Simulation summary

Task: estimate the DFT-r2SCAN result for Ag₂Bi [Fd-3m, no. 227].
Answer: reflectance (450 nm) 59 %, reflectance (550 nm) 64 %, reflectance (633 nm) 66 % and reflectance (650 nm) 65 %

Task: estimate the DFT-r2SCAN result for BaGa₄O₈Sr [P-31m, no. 162].
Answer: hole mass (in the ab plane) 4.1 m_e

Task: estimate the DFT-r2SCAN result for ZrFeAl5 [P4/mmm].
Answer: states at the Fermi level per eV per atom of its element (Zr 4d) 0.60, states at the Fermi level per eV per atom of its element (Fe 3d) 1.14 and states at the Fermi level per eV per atom of its element (Al 3p) 0.17

Task: estimate the DFT-r2SCAN result for CrRu₂Zn [P4/mmm, no. 123].
Answer: site moments (Cr) 1.58 μB and site moments (Ru) -0.36 μB

Q: What does DFT-r2SCAN give for InTi₈ [I4/mmm, no. 139]?
A: The nearest neighbours (Ti–Ti) is 2.82 Å and the nearest neighbours (Ti–In) is 2.95 Å.

Task: estimate the r²SCAN shifted to the HSE06 gap + spin-orbit coupling result for matlockite (ClFPb) [P4/nmm, no. 129].
Answer: onset of direct absorption at 1 per μm 4.65 eV, theoretical onset above band gap 0.47 eV, onset of direct absorption at 10 per μm 4.78 eV, direct absorption at 589 nm 0.00 per μm and efficiency of an ideal solar cell 0.5 μm thick by direct absorption 0.0 %

Task: estimate the DFT-r2SCAN result for HfPdAu2 [Pmmn].
Answer: electrons per atom (filled shells, Hf 5d) 3.0, band centre from the Fermi level (filled shells, Hf 5d) -3.27 eV, electrons per atom (filled shells, Pd 4d) 9.3, band centre from the Fermi level (filled shells, Pd 4d) -3.31 eV, electrons per atom (filled shells, Au 5d) 9.6 and band centre from the Fermi level (filled shells, Au 5d) -5.18 eV

Q: What does DFT-r2SCAN give for Ba2MgIn4Sn3 [P-4m2]?
A: The quadrupole coupling size (Mg) is 4.29 MHz and the highest NQR line (Mg) is 1.29 MHz.

Task: estimate the r²SCAN+rVV10 result for CdCl₆HgRb₂ [I4/m, no. 87].
Answer: electrons per atom (filled shells, Cl 3p) 5.7 and band centre from the valence band top (filled shells, Cl 3p) -1.63 eV

Task: estimate the DFT-r2SCAN result for CaO₆PbTe [P312, no. 149].
Answer: energy above hull 7 meV/atom, cohesive energy 4.32 eV/atom, density 6.19 g/cm³ and formation energy with spin-orbit coupling -1.596 eV/atom

Q: What does r²SCAN+rVV10 give for As₂MgSe₄ [R-3m, no. 166]?
A: The distance to the next valence band is 0.16 eV.

Task: estimate the DFT-r2SCAN result for Ag₃CaMg₂ [P4/mmm, no. 123].
Answer: bulk modulus 57 GPa

Task: estimate the r²SCAN+rVV10 result for Au₃Ba₂PdSb₄ [P-4m2, no. 115].
Answer: unscreened plasma energy of free electrons 3.87 eV, least unscreened plasma energy over polarisations 2.54 eV, lowest plasmon 11.52 eV, sunlight absorbed by an opaque piece 45 %, daylight through a 10 nm film 32 % and width of hyperbolic range 0.00 eV

Task: estimate the DFT-r2SCAN result for RbHSeO4 [P212121].
Answer: mean Bader charge (Rb) 0.91 e, mean Bader charge (H) 0.66 e, mean Bader charge (Se) 2.93 e and mean Bader charge (O) -1.12 e

Q: What does r²SCAN+rVV10 give for Rb3Pu3SbSe8 [R-3m]?
A: The formation energy is -1.5 eV/atom.

Task: estimate the r²SCAN+rVV10 result for AuCeNaSe₃ [P2₁/m, no. 11].
Answer: volume 26 Å³/atom

Q: What does DFT-r2SCAN give for AcGeO₆Sb [P-31c, no. 163]?
A: The mean electron effective mass is 0.41 m_e.

Task: estimate the DFT-r2SCAN result for Mo₁₄TaV [Cmmm, no. 65].
Answer: electrons per atom (filled shells, Ta 5d) 3.9, band centre from the Fermi level (filled shells, Ta 5d) -2.62 eV, electrons per atom (filled shells, V 3d) 3.8, band centre from the Fermi level (filled shells, V 3d) -1.85 eV, electrons per atom (filled shells, Mo 4d) 5.2 and band centre from the Fermi level (filled shells, Mo 4d) -2.82 eV

Task: estimate the DFT-r2SCAN result for LaIrPtAl5 [Imm2].
Answer: absorption of a small sphere in water (400 to 700 nm) 18 μm²/μm³ and absorption of a small sphere in water (700 to 1350 nm) 5.4 μm²/μm³

Task: estimate the r²SCAN+U+rVV10 shifted to the HSE06 gap result for CrV2Cl6 [P-1].
Answer: refractive index at 589 nm (at 37° from b) 1.81, refractive index at 589 nm (at 11° from a) 1.90 and refractive index at 589 nm (at 43° from c) 1.91

Task: estimate the DFT-HSE06 result for BaSn₄Sr [F-43m, no. 216].
Answer: theoretical band gap with spin-orbit coupling 0.00 eV

Q: What does r²SCAN+rVV10 give for Br₆K₂Nb [I4/mmm, no. 139]?
A: The formation energy is -1.5 eV/atom.

Task: estimate the DFT-r2SCAN result for Mo₂Sc₃Si₃ [P6₃/mcm, no. 193].
Answer: bulk modulus 147 GPa

Q: What does DFT-r2SCAN give for CuMgO₁₂P₃Ti [R3c, no. 161]?
A: The mean electron effective mass is 13.00 m_e.